DFT results

Compound & Symmetry & System & Method & Result \\
\hline
BaFeS$_2$O$_8$ & P-3m1 & uniaxial [0001] strain of +0.75% & HSE06 & largest spin moment on one atom 3.650 μB; energy relative to the unstrained cell 0.149 meV/atom; uniaxial stress, positive in tension 0.434 GPa \\
V$_3$Nb$_3$Ge$_2$Si & P-62m & moments aligned ferromagnetically & OFR2 & net magnetic moment 0.4 μB per atom \\
Ga$_2$AlAs$_2$Sb & P3m1 & - & PET-OMAD-S (machine-learned potential) & bulk modulus 58 GPa \\
TaSe2 & Fmm2 & -1% biaxial strain in the (010) plane & HSEsol+SOC & density of states within about 0.2 eV of the Fermi level 0.487 states/eV per atom; mean Fermi velocity 3.915 10⁵ m/s \\